Crystal & Space group & System & Method & K_0 [GPa] \\
\hline
rhombohedral ordered Cd0.75Hg0.25Se & R3m & - & HSE06 hybrid DFT & 50 \\
SrLi2Pt & Cmcm & - & DFT (PBEsol) & 34 \\
rhombohedral B2AsSb & R3m & - & DFT (PBEsol) & 119 \\
monoclinic Pb2LaBiO6 & C2/m & lattice parameters set to Ba2LaBiO6 values & r2SCAN meta-GGA & 67 \\
tetragonal TiMnPd6 & P4/mmm & - & DFT-LDA & 214 \\
trigonal MgLaFe2Sb2 & P-3m1 & - & PET-OMat-S (machine-learned potential) & 78 \\
tetragonal Mg7NiO8 & P4/mmm & - & SevenNet-l3i5 (machine-learned potential) & 155 \\
Ba2Bi2S7 & Imma & - & MACE-MPA-0 (machine-learned potential) & 48 \\
trigonal CsRbCaFeH6 & P3m1 & - & r2SCAN meta-GGA & 17 \\
tetragonal NpBr4 & I41/amd & - & SevenNet-0 (machine-learned potential) & 19 \\
rhombohedral Co4ZnSi3 & R3 & - & SevenNet-l3i5 (machine-learned potential) & 201 \\
Co2Cu4AgTi & Pmm2 & - & MACE-MPA-0 (machine-learned potential) & 129 \\
orthorhombic Hf3W & Immm & - & PET-OMat-S (machine-learned potential) & 112 \\
orthorhombic CeNiAlGa3 & Cmcm & - & MACE-MPA-0 (machine-learned potential) & 83 \\
Cr4Sn & I4/m & - & r2SCAN meta-GGA & 222 \\
Li3Tl & Fm-3m & - & r2SCAN meta-GGA & 25 \\